{"formula": "YTaBi2O8", "sg": "#44", "xc": "PBEsol", "K_0 [GPa]": 157}
{"formula": "CoPd4In", "sg": "#65", "case": "on the lattice of AuPd4In", "xc": "r2SCAN", "K_0 [GPa]": 116}
{"formula": "V12PbAs3", "sg": "#202", "xc": "PET-MAD-S 1.6 (machine-learned potential)", "K_0 [GPa]": 187}
{"formula": "Pb6SnS3Se4", "sg": "#8", "xc": "MACE-MPA-0 (machine-learned potential)", "K_0 [GPa]": 42}
{"formula": "Mn2RuPd6", "sg": "#69", "xc": "SevenNet-0 (machine-learned potential)", "K_0 [GPa]": 93}
{"formula": "K2Sb2TeSe3", "sg": "P1", "xc": "PET-OMat-S+D3(BJ) (machine-learned potential)", "K_0 [GPa]": 16}
{"formula": "C4HAs5", "sg": "#14", "xc": "PET-OMAD-S+D3(BJ) (machine-learned potential)", "K_0 [GPa]": 37}
{"formula": "HfNi6Al", "sg": "Amm2", "xc": "MACE-MPA-0 (machine-learned potential)", "K_0 [GPa]": 173}